{"formula": "CdSiNSb", "sg": "P3m1", "case": "+1.5% uniaxial strain along [1-100]", "xc": "PBE", "a-axis length [angstrom]": 3.952, "length of lattice vector c [angstrom]": 6.552, "volumetric mass density [g/cm³]": 5.228, "average nearest-neighbor distance ⟨d_NN⟩ [angstrom]": 2.095, "min. Si–1NN distance [angstrom]": 1.711, "longest center-to-vertex distance in the Si coordination polyhedron [angstrom]": 1.711}
{"formula": "MgGa2P2", "sg": "R-3m", "case": "lattice fixed to that of MgGa2As2", "xc": "WC", "remark": "without LO-TO splitting", "highest phonon wavenumber at q = 0 (without LO–TO splitting) [cm-1]": 283}
{"formula": "V5CN4", "sg": "R-3m", "case": "at 9 GPa", "xc": "LDA", "calculated bandgap energy [eV]": 0.0}
{"formula": "ZrFeAuIn", "sg": "P4mm", "xc": "PBE", "ΔH_f [eV/atom]": -0.2}
{"formula": "CuAu-type NiPt", "xc": "r2SCAN", "lowest zone-center optical phonon frequency (negative if imaginary) [cm-1]": 176.9}
{"formula": "Ge3Si5", "sg": "Amm2", "case": "+3% biaxial strain in the (001) plane", "xc": "GFN1-xTB (tight binding)", "lowest zone-center optical phonon frequency (negative if imaginary) [cm-1]": 69.12}
{"formula": "InGaSe2", "case": "sheet", "xc": "HSE03", "remark": "doubtful", "ionization potential [eV]": 6.5}
{"formula": "CrNb3S6", "sg": "P6322", "case": "no spin", "xc": "PBE", "remark": "doubtful: it includes the strain energy of another functional's geometry", "energy difference ΔE relative to the ferromagnetically initialised solution [meV per Cr atom]": 792.0}
{"formula": "In6AlAs4Sb3", "sg": "R3m", "case": "(0001) plane strained biaxially by +2%", "xc": "PBE", "mean atomic volume [Å3/atom]": 33}
{"formula": "TaAl2", "sg": "Fm-3m", "xc": "AM05", "density of electronic states g(E) within roughly 0.2 eV on either side of the Fermi level [states/eV per atom]": 1.039, "average band velocity magnitude at E_F [10⁵ m/s]": 3.768}
{"formula": "marcasite-type OsP2", "sg": "Pnnm", "case": "+0.8% uniaxial strain along [010]", "xc": "HSE03", "calculated bandgap energy [eV]": 1.3, "measured": "unstrained OsP2 (Pnnm): optical gap 1.2 eV (ceramic, 298 K, diffuse reflectance)"}
{"formula": "Na2La2Si3O10", "sg": "I4/mmm", "case": "(001) plane strained biaxially by -2.4%", "xc": "PBEsol", "mean atomic volume [Å3/atom]": 10}
{"formula": "TlBiTe2 (thallium bismuth telluride)", "sg": "R-3m", "xc": "LDA", "remark": "without LO-TO splitting", "highest phonon wavenumber at q = 0 (without LO–TO splitting) [cm-1]": 113}
{"formula": "face-centered cubic elemental silver", "case": "+2% strain along [001], no Poisson relaxation", "xc": "PBE", "average nearest-neighbor distance ⟨d_NN⟩ [angstrom]": 2.931, "min. Ag–1NN distance [angstrom]": 2.931, "longest center-to-vertex distance in the Ag coordination polyhedron [angstrom]": 2.960}
{"formula": "defect chalcopyrite CdAl2Te4", "sg": "I-4", "case": "uniaxially strained by +2% along [100]", "xc": "PBE", "length of lattice vector c [angstrom]": 11.84, "volumetric mass density [g/cm³]": 4.729, "average nearest-neighbor distance ⟨d_NN⟩ [angstrom]": 2.693, "min. Cd–1NN distance [angstrom]": 2.883, "longest center-to-vertex distance in the Cd coordination polyhedron [angstrom]": 2.883, "average lateral strain [%]": -0.574, "measured": "unstrained CdAl2Te4 (defect chalcopyrite (uncertain), I-4): density 5.1 g/cm³; unstrained CdAl2Te4 (defect chalcopyrite, I-4): a = 6.011, c = 12.21 Å (298 K, structure uncertain)"}
{"formula": "LaSbO3", "sg": "P2_1/m", "xc": "MACE-MPA-0 (machine-learned potential)", "lowest zone-center optical phonon frequency (negative if imaginary) [cm-1]": -81.21}
{"formula": "GeSb2S4", "sg": "I-4m2", "case": "lattice fixed to that of GeSb2Se4", "xc": "LAK", "calculated lowest direct bandgap [eV]": 0.231}
{"formula": "Ca2Ag2CTe", "sg": "P-6m2", "xc": "PET-OMat-S (machine-learned potential)", "ΔH_f [eV/atom]": 0.1}
{"formula": "Ti3MoCN", "sg": "Imm2", "case": "uniaxially strained by -1.5% along [010]", "xc": "CHGNet 0.3.0 (machine-learned potential)", "ΔE vs. the undeformed cell [meV/atom]": 2.050, "σ (uniaxial, tension positive) [GPa]": -3.680}
{"formula": "InAlP2", "sg": "R3m", "case": "(0001) plane strained biaxially by -2%", "xc": "vdW-DF-cx", "electron effective mass [m_e]": 0.36}
{"formula": "NbReS4", "case": "nanosheet", "xc": "r2SCAN", "E_vac − E_CBM [eV]": 4.6}
{"formula": "In2AlPAs2", "sg": "Cm", "case": "at 4.5 gigapascals", "xc": "PET-OMat-S (machine-learned potential)", "mean atomic volume [Å3/atom]": 25}
{"formula": "PdNiSi", "sg": "P-62m", "xc": "PBE", "remark": "doubtful: it includes the strain energy of another functional's geometry", "ΔH_f [eV/atom]": -0.6}
{"formula": "Al2PAs", "sg": "P3m1", "xc": "PBEsol", "remark": "without LO-TO splitting", "highest phonon wavenumber at q = 0 (without LO–TO splitting) [cm-1]": 412}
{"formula": "CaYb", "sg": "Pmmn", "xc": "PET-OMat-S (machine-learned potential)", "remark": "doubtful: it relaxed to a cell whose proportions differ from the given one's by over 8%", "ΔH_f [eV/atom]": 0.1}
{"formula": "wurtzite zinc sulphide", "sg": "P6_3mc", "case": "uniaxially strained by -3.6% along [11-20]", "xc": "Stillinger-Weber (force field)", "ΔE vs. the undeformed cell [meV/atom]": 7.670, "σ (uniaxial, tension positive) [GPa]": -4.166}
{"formula": "MgCdZn2Se4", "sg": "Cm", "xc": "PBEsol", "volumetric mass density [g/cm³]": 4.889, "average nearest-neighbor distance ⟨d_NN⟩ [angstrom]": 2.485, "a-axis length [angstrom]": 15.17, "b-axis lattice constant [angstrom]": 4.111, "length of lattice vector c [angstrom]": 7.157, "angle β between the conventional lattice vectors a and c [degrees]": 117.4}
{"formula": "TiW", "sg": "Cmmm", "xc": "PBEsol", "lowest zone-center optical phonon frequency (negative if imaginary) [cm-1]": 153.7}
{"formula": "In6AlGaS8", "sg": "Amm2", "case": "(010) plane strained biaxially by -1.2%", "xc": "PBE", "ΔE vs. the undeformed cell [meV/atom]": 1.316, "mean biaxial stress (tension positive) [GPa]": -0.620}
{"formula": "Zr4Se4TeS3", "case": "nanosheet", "xc": "HSE06", "calculated lowest direct bandgap [eV]": 0.968}
{"formula": "TiTe (titanium monotelluride)", "sg": "Fm-3m", "xc": "PBE", "remark": "not the ground state", "volumetric mass density [g/cm³]": 6.310, "average nearest-neighbor distance ⟨d_NN⟩ [angstrom]": 2.847, "a-axis length [angstrom]": 5.695, "shortest interatomic distance involving Ti [angstrom]": 2.847}
{"formula": "orthorhombic magnesium silicon nitride", "xc": "LDA", "mean atomic volume [Å3/atom]": 10}